Calculated properties

HSE06-D3(BJ)//r2SCAN+rVV10 run on hydroxylated monoclinic HfO2(-111), with 2.3 terminal OH and 2.3 bridging OH per nm², reaction MoCl5 → MoCl4* + Cl*, 1.31 nm² cell (remark: not checked against measurements; other bonds change too) finished: ΔE_rxn (separated reactants → adsorbed products) = -4.18 eV
optB88-vdW//r2SCAN+rVV10 run on amorphous MoO3 with an OH density of 4.1 nm⁻², as a model of native Mo oxide, reaction [C2H3O2]* + MoCl5 → Cl* + [C2H3O2]MoCl4* at a full inhibitor layer of acetic acid (bound by AcOH + OH* → C2H3O2* + H2O; 4.1 per nm²), less one molecule per cell,, surface cell area 1.46 nm² (remark: not checked against measurements; a structure isn't fully relaxed; one patch of a glass that a learned potential made; the reference layer relaxed to a lower form) finished: ΔE_rxn (separated reactants → adsorbed products) = -0.87 eV
optB88-vdW//r2SCAN+rVV10 run on amorphous SiO2 after drying, with exposed, strained Si and a free OH coverage of 1.4 per nm², reaction O-H* + Ru(tmm)(CO)3 → O-Ru(CO)3(tmm·H)* (Ru(tmm)(CO)3 = tricarbonyl(trimethylenemethane)ruthenium) at a full inhibitor layer of butanethiol (bound by BuSH → C4H9S* + H*; 0.7 per nm²), surface cell area 1.45 nm² (remark: not checked against measurements; one patch of a glass that a learned potential made; the slab has a lower form) finished: ΔE_rxn (separated reactants → adsorbed products) = -1.08 eV
optB88-vdW//r2SCAN+rVV10 run on bare (0001) face of ruthenium, reaction imidazole → C3H3N2* + H* (by C-H scission), surface cell area 1.01 nm² (remark: not checked against measurements) finished: ΔE_rxn (separated reactants → adsorbed products) = -1.88 eV
RPBE//r2SCAN+rVV10 run on disordered RuO2 layer on Ru(0001), with 3.8 OH per nm² (a model of ruthenium's native oxide), reaction Ru(chd)(CO)3 → Ru(CO)3* + chd* (Ru(chd)(CO)3 = tricarbonyl(1,3-cyclohexadiene)ruthenium), 1.57 nm² cell (remark: not checked against measurements; its electronic state is in doubt; one patch of a glass that a learned potential made) finished: ΔE_rxn (separated reactants → adsorbed products) = 1.49 eV
optB88-vdW//r2SCAN+rVV10 run on bare (100) face of copper, reaction MoCl5 → MoCl4* + Cl* at a full inhibitor layer of aniline (bound by aniline → C6H6N* + ½ H2; 3.9 per nm²), surface cell area 1.01 nm² (remark: not checked against measurements; the inhibitors move aside, over an unknown barrier) finished: ΔE_rxn (separated reactants → adsorbed products) = -1.49 eV
HSE06-D3(BJ)//r2SCAN+rVV10 run on Cu2O(100) with 5.6 bridging OH per nm² (a model of copper's native oxide), carrying the product of Mo(C6H6)2 → C12H11Mo* + H* (by C-H scission), reaction Mo(C6H6)(C6H5)* + H2 → Mo(C6H5)(H2)* + C6H6 (with the co-reactant's H-H bond parted), 1.43 nm² cell (remark: not checked against measurements; the precursor's own reaction is doubtful) finished: overall reaction energy, separated reactants to separated products = 1.56 eV
r2SCAN+rVV10 run on clean distorted cubic-phase TaN(100), reaction BuSH → SBu* + H* (by S-H scission, with the H going to the surface's N; BuSH = butanethiol), surface cell area 1.54 nm² (remark: not checked against measurements; a structure isn't fully relaxed; its electronic state is in doubt; the ideal slab's distortion is peculiar to this cell) finished: ΔE_rxn (separated reactants → adsorbed products) = -1.56 eV
rev-vdW-DF2//r2SCAN+rVV10 run on bare Co(0001), reaction C2H5O* → C2H5* + O* at a full inhibitor layer of ethanol (bound by EtOH → C2H5O* + ½ H2; 5.4 per nm²), 1.47 nm² cell (remark: r2SCAN+rVV10 missed its lab check on layers' densities and losses; the products may lie far above their lowest places) finished: reaction energy with products adsorbed = 0.36 eV
r2SCAN+rVV10 run on 2×1 reconstruction of the Si0.5Ge0.5 (100) surface terminated with one hydrogen per dimerized atom, reaction Si-H* + GeCl4 → Si-GeCl3* + HCl, surface cell area 1.22 nm² (remark: not checked against measurements; one random arrangement of the alloy; other bonds change too) finished: ΔE_rxn (separated reactants → adsorbed products) = -0.44 eV, overall reaction energy, separated reactants to separated products = -0.29 eV, E_des of the gaseous product = 0.15 eV
optB88-vdW//r2SCAN+rVV10 run on TiN(111) surface with 1 ML of F at the lattice positions of the next N layer, reaction F* + Hf(NMe2)4 → NMe2* + HfF(NMe2)3 (Hf(NMe2)4 = tetrakis(dimethylamido)hafnium), surface cell area 0.93 nm² (remark: not checked against measurements; the gaseous product is hardly bound there; the product isn't quite the equation's) finished: ΔE_rxn (separated reactants → adsorbed products) = 0.67 eV
r2SCAN+rVV10 run on silicon (100) surface, 2×1 dimer reconstruction, with one chlorine atom on each dimer atom, reaction SnCl4 → SnCl3* + Cl* (opening one of the surface's Si-Si bonds), surface cell area 1.18 nm² (remark: not checked against measurements) finished: ΔE_rxn (separated reactants → adsorbed products) = 1.15 eV
r2SCAN+rVV10 run on Mo(110) surface covered by half a monolayer of oxygen on triply coordinated sites in a (2×1) pattern, reaction Ru(tmm)(CO)3 → RuC6H6O2* + CO* (Ru(tmm)(CO)3 = tricarbonyl(trimethylenemethane)ruthenium) at a full inhibitor layer of aniline (bound by aniline → C6H6N* + ½ H2; 3.9 per nm²), surface cell area 1.82 nm² (remark: not checked against measurements; the inhibitors move aside, over an unknown barrier) finished: ΔE_rxn (separated reactants → adsorbed products) = 1.63 eV
HSE06-D3(BJ)//r2SCAN+rVV10 run on hydroxylated monoclinic ZrO2(-111), with 4.5 bridging OH per nm², carrying the product of O-H* + Ru(dmpd)2 → O-Ru(dmpd)* + Hdmpd, reaction Ru(dmpd)* + H2 → RuH* + Hdmpd, 1.33 nm² cell (remark: not checked against measurements; a structure isn't fully relaxed; the precursor's own reaction is doubtful) finished: overall reaction energy, separated reactants to separated products = 3.14 eV, E_des of the gaseous product = 3.09 eV
r2SCAN+rVV10 run on bare W(110), reaction Hf(NMe2)4 → Hf(NMe2)3* + NMe2* (Hf(NMe2)4 = tetrakis(dimethylamido)hafnium) at a full inhibitor layer of phenylphosphonic acid (bound by PhPO3H2 → PC6H6O3* + ½ H2; 2.0 per nm²), 1.48 nm² cell (remark: not checked against measurements; other bonds change too) finished: ΔE_rxn (separated reactants → adsorbed products) = -0.65 eV
rev-vdW-DF2//r2SCAN+rVV10 run on NH2/NH-terminated amorphous Si3N4 (4.3 NH2/nm², 4.3 NH/nm²), reaction [C9H21NO3Si]H* + HfCl4 → [C9H21NO3Si]HfCl3* + HCl at a full inhibitor layer of (3-aminopropyl)triethoxysilane (bound by APTES → SiC9H22NO3* + H*; 1.7 per nm²), less one molecule per cell,, surface cell area 1.16 nm² (remark: not checked against measurements; its edge-sharing tetrahedra may be unusually reactive; one patch of a glass that a learned potential made; the slab has a lower form) finished: overall reaction energy, separated reactants to separated products = -0.07 eV
rev-vdW-DF2//r2SCAN+rVV10 run on OH-terminated 4H-SiC(0001) (one OH per surface Si atom), reaction O-H* + Hf(OtBu)4 → O-Hf(OtBu)3* + tBuOH (Hf(OtBu)4 = tetrakis(tert-butoxo)hafnium), surface cell area 1.80 nm² (remark: not checked against measurements; on the hexagonally stacked one of this polytype's two terraces) finished: overall reaction energy, separated reactants to separated products = -1.18 eV
rev-vdW-DF2//r2SCAN+rVV10 run on w-CoO(0001) with a bridging OH density of 5.7 × 10¹⁴ cm⁻² (Co native oxide model), reaction O-[C6H11]* + HfCl4 → O-HfCl3* + [C6H11]Cl* at a full inhibitor layer of 3-hexyne (bound by hexyne + H* → C6H11*; 2.8 per nm²), less one molecule per cell,, surface cell area 1.40 nm² (remark: not checked against measurements; other bonds change too; this method nearly closes the oxide's gap) finished: ΔE_rxn (separated reactants → adsorbed products) = -1.15 eV
r2SCAN+rVV10 run on amorphous WO3 with 4.1 OH per nm² (a model of tungsten's native oxide), carrying the product of O-H* + Ru(tmm)(CO)3 → O-Ru(CO)3(tmm·H)*, reaction Ru(CO)3(tmm·H)* + H2 → Ru(CO)2(tmm·H)(H2)* + CO, surface cell area 1.46 nm² (remark: not checked against measurements; one patch of a glass that a learned potential made) finished: overall reaction energy, separated reactants to separated products = 1.55 eV
optB88-vdW//r2SCAN+rVV10 run on TiC(100) (clean surface), reaction RuO4 → RuO2* + O* + O*, surface cell area 1.21 nm² (remark: not checked against measurements; the path was followed in a higher electronic state) finished: ΔE_rxn (separated reactants → adsorbed products) = -5.30 eV
rev-vdW-DF2//r2SCAN+rVV10 run on OH-terminated amorphous Al2O3 (7.2 OH nm⁻²), reaction C8H11O2Si* + H* → C6H6 + C2H6O2Si* at a full inhibitor layer of trimethoxy(phenyl)silane (bound by SiPh(OMe)3 + H* → SiC8H11O2* + CH4O; 1.8 per nm²), surface cell area 1.11 nm² (remark: r2SCAN+rVV10 missed its lab check on layers' densities and losses; one patch of a glass that a learned potential made; the gaseous product is hardly bound there; the slab has a lower form) finished: reaction energy with products adsorbed = 1.34 eV
HSE06-D3(BJ)//r2SCAN+rVV10 run on germanium (100) surface, 2×1 dimer reconstruction, with one hydrogen atom on each dimer atom, reaction Ge-H* + RuO4 → Ge-(RuO4·H)*, surface cell area 1.28 nm² (remark: not checked against measurements) finished: ΔE, separated reactants → adsorbed products, annealed surface = -3.30 eV
rev-vdW-DF2//r2SCAN+rVV10 run on bare (111) face of rhodium, reaction MoO2Cl2 → MoO2Cl* + Cl* at a full inhibitor layer of butanethiol (bound by BuSH → C4H9S* + ½ H2; 7.0 per nm²), surface cell area 0.99 nm² (remark: not checked against measurements; a product has no bond to the surface, and might desorb; includes a rearrangement of the surface; its electronic state is in doubt; r2SCAN+rVV10's magnetism here may be an artefact; the inhibitors move aside, over an unknown barrier) finished: ΔE_rxn (separated reactants → adsorbed products) = 0.07 eV
r2SCAN+rVV10 run on bare Pt(111), reaction Ru(acac)2(CO)2 → C12H13O6Ru* + H* (by C-H scission; Ru(acac)2(CO)2 = bis(acetylacetonato)dicarbonylruthenium), 1.67 nm² cell (remark: not checked against measurements) finished: ΔE_rxn (separated reactants → adsorbed products) = -3.40 eV